* Li2Mg2Hg5Cd (P4/mmm): r2SCAN, for the best-conducting or the mean polarisation lowest plasmon excitation energy (polarization-averaged or polarized along the best-conducting direction) 7.62 eV
* Zn2SeCl2 (I-4m2): HSE06 hybrid DFT calculated direct gap Eg^dir 3.65 eV